First-principles data

crystal & space group & theory & states at the Fermi level [per eV per atom] \\
\hline
cobalt iridium telluride (CoIrTe6) & R-3 & DFT-r2SCAN & 0.37 \\